Calculated properties

DFT-PBEsol gives Ag₂AlGaSSe₃ (P1) a volume of 23.2 Å³/atom.